With r²SCAN+rVV10, we obtain for CoPZr (013) [Pnma] (spin-paired calculation) a surface formation energy of 2.42 J/m2.

With r2SCAN meta-GGA, we obtain for Nb7Zn6 (0001) [R-3m] a surface formation energy of 2.14 J/m2.

With r2SCAN meta-GGA, we obtain for marcasite-type ruthenium diantimonide (001) [Pnnm] a surface formation energy of 1.31 J/m2.

Calculations on the (10-10) surface of Zr2Se [P63/mmc] with r²SCAN+rVV10 yield a surface formation energy of 1.73 J/m2.

With r2SCAN meta-GGA, we obtain for the (20-1) surface of Ge5Te6 [C2/m] a surface formation energy of 0.21 J/m2.

Calculations on the (130) surface of Ga2Te3 [Imm2] with r2SCAN meta-GGA yield a surface formation energy of 0.24 J/m2.

With r2SCAN meta-GGA, we obtain for F48NbTi7Zn8 (01-12) [R-3] a surface formation energy of 0.33 J/m2.

With r2SCAN meta-GGA, we obtain for Fe8N (110) [I4/mmm] a surface formation energy of 2.24 J/m2.

Calculations on GeZr2 (211) [I4/mcm] with r2SCAN meta-GGA yield a surface formation energy of 1.94 J/m2.

Calculations on the (100) surface of beta-Sn [I41/amd] with r2SCAN meta-GGA yield a surface formation energy of 0.50 J/m2. Measurements on Sn (I41/amd) find a mean surface energy of 0.685 J/m² (solid-vapour, at the melting point).

With r2SCAN meta-GGA, we obtain for the (110) surface of La4Bi2O9 [P1] a surface formation energy of 0.59 J/m2.

With r2SCAN meta-GGA, we obtain for the (107) surface of Mg2PdCd2 [I4/mmm] a surface formation energy of 0.85 J/m2.

With DFT (PBEsol), we obtain for AuC2Hf4N (0001) [R-3m] a surface formation energy of 1.83 J/m2.

Calculations on Cu7Ga8NaO16 (10-2) [P1] with r2SCAN meta-GGA (remark: may be polar) yield a surface formation energy of 0.97 J/m2.

With r2SCAN meta-GGA, we obtain for HfN2Nb (001) [P4/mmm] a surface formation energy of 1.49 J/m2.

Calculations on the (20-1) surface of moganite (SiO2) [C2/c] with r²SCAN+rVV10 yield a surface formation energy of 1.35 J/m2. Experiment gives SiO2 (amorphous) a mean surface energy of 0.27 J/m² (surface enthalpy).